First-principles data

1. L10 iron platinum [P4/mmm], (110) surface, 11.4 Å thick: PBE density of states within about 0.2 eV of the Fermi energy 0.872 states/eV per atom, highest spin magnetic moment among all atomic sites 3.016 μ_B
2. rock-salt zirconium nitride [Fm-3m], (001) surface, 13.7 Å thick: LDA density of states within about 0.2 eV of the Fermi energy 0.308 states/eV per atom